| formula | space group | case | functional | remark | result |
|---|---|---|---|---|---|
| reaction Ru(acac)3* → Ru(acac)2* + acac* on Al-terminated RuAl(100) precovered with 1.9 CH3CH(CH2)CH3 per nm² | - | 1.61 nm² cell, acac: acetylacetonate | r2SCAN+rVV10//rev-vdW-DF2 | the same calculation in rev-vdW-DF2 missed its lab check on clean surfaces' barriers; a lower path may have been missed; any barrier to entering the layer is left out; no saddle, and the path may rise further | energy of the proposed path's top relative to the gas-phase reactant -2.92 eV |
| a bilayer of GaSe-type Ga2SeTe (Te-Ga-Ga-Se from the bottom) on GaSe-type Ga2SeTe (Se-Ga-Ga-Te from the bottom) in AbbA BaaB stacking | - | sites lettered from the bottom, anions in capitals | HSE06 on r2SCAN+rVV10 geometries | not checked against measurements | calculated band gap 1.88 eV |
| amorphous Ga-Zn mixed oxide with a molar Ga-to-Zn ratio of 1:1 | - | O atom (bonded to 3 Ga; 2.84 Å from the defect) at interstitial H (charge -1; as a hydroxyl; nearest metals Zn at 2.4 Å, Ga at 2.5 Å, Ga at 2.6 Å, Zn at 2.6 Å and Ga at 2.9 Å) | HSE06 on r2SCAN geometries | such values missed their lab check; a learned potential made the glass; metals trap two of the electrons | quadrupole coupling C_Q of ¹⁷O 6.13 MHz |
| yttrium | P6_3/mmc, hexagonal | cleavage on the (11-20) plane, bulk interplanar distance at the cut d = 1.84 Å | DFT (r2SCAN) | a lower, probably false magnetic state was set aside | traction (at a rigid opening of 1.05 Å) 9.17 GPa; traction (at a rigid opening of 1.4 Å) 8.48 GPa; traction (at a rigid opening of 1.9 Å) 6.79 GPa; traction (at a rigid opening of 2.6 Å) 4.20 GPa; traction (at a rigid opening of 3.6 Å) 1.68 GPa |